We ran M06-SX on ordered Hf₀.₇₅Zr₀.₂₅O₂ [I4̄2m] and found that its alloy formation enthalpy from the P42/nmc parent compounds HfO₂ and ZrO₂ is 0.679 meV atom⁻¹.